First-principles data

Pb₃MgS₄ (#31)
functional: GGA-PBEsol
E_f: -0.72 eV atom⁻¹

Sc₂In₃YSb₆ (#156)
functional: HSE06 hybrid DFT
remark: doubtful: it includes the strain energy of another functional's geometry
E_f: -0.50 eV atom⁻¹

CsGaSe2 (C2/c)
functional: r2SCAN meta-GGA
E_f: -1.16 eV atom⁻¹

PtRuGeSi (#6)
functional: SCAN
remark: doubtful: it includes the strain energy of another functional's geometry
E_f: -0.62 eV atom⁻¹

Ba₂SrBr₆ (#189)
functional: r2SCAN+D3(BJ)
E_f: -2.72 eV atom⁻¹

Ag₃PS₄ (#215)
functional: MACE-MPA-0 (machine-learned potential)
E_f: -0.16 eV atom⁻¹

Y₂N (#186)
functional: r2SCAN meta-GGA
E_f: -1.26 eV atom⁻¹

Ir₅Ni (#38)
functional: MACE-MPA-0 (machine-learned potential)
E_f: 0.06 eV atom⁻¹

Ti₄GaC₂O (#187)
functional: MACE-MPA-0 (machine-learned potential)
E_f: -1.29 eV atom⁻¹

Cs₂BiF₆ (#225)
functional: AM05
remark: doubtful: it includes the strain energy of another functional's geometry
E_f: -2.40 eV atom⁻¹

ordered AlP₀.₅As₀.₅ (#31)
functional: HSE06 hybrid DFT
remark: doubtful: it includes the strain energy of another functional's geometry
E_f: -0.68 eV atom⁻¹

Mg₂YAsO₆ (#146)
functional: rSCAN
E_f: -2.70 eV atom⁻¹

PdNiSn₂ (#99)
functional: HSE06 hybrid DFT
remark: doubtful: it includes the strain energy of another functional's geometry
E_f: -0.34 eV atom⁻¹

GeAs₂Te₄ (#166), 20% unlike-species pairs, R3̄m ordering
functional: vdW-DF2
remark: doubtful: it includes the strain energy of another functional's geometry
E_f: 0.16 eV atom⁻¹

GaAl₄N₂As₃ (#119)
functional: MACE-MPA-0 (machine-learned potential)
remark: doubtful: it relaxed to a cell whose proportions differ from the given one's by over 8%
E_f: -0.47 eV atom⁻¹

C10H10Cl6IN2P (C2/m)
functional: DFT-LDA
remark: doubtful: it includes the strain energy of another functional's geometry
E_f: -0.30 eV atom⁻¹

ScFeC₂ (#38)
functional: SevenNet-0 (machine-learned potential)
E_f: -0.37 eV atom⁻¹

Be₄CdTe₅ (#119)
functional: r2SCAN meta-GGA
E_f: -0.45 eV atom⁻¹

Hf₄TiSe₈Te₂ (#156)
functional: PET-OMAD-S (machine-learned potential)
remark: doubtful: it includes the strain energy of another functional's geometry
E_f: -1.17 eV atom⁻¹

CO2 (P42/mnm), started as P41212
functional: DFT-LDA
remark: doubtful: it includes the strain energy of another functional's geometry
E_f: -1.41 eV atom⁻¹

NaLiCa2Cl6 (R3)
functional: r2SCAN meta-GGA
E_f: -2.45 eV atom⁻¹

Sn3S2Se (C2/c)
functional: GAM
E_f: -0.30 eV atom⁻¹

Sc3Pt4Zn2 (C2/m)
functional: GGA-PBEsol
E_f: -0.97 eV atom⁻¹

HfZrSe2Te2 (P-3m1)
functional: rev-vdW-DF2
E_f: -1.10 eV atom⁻¹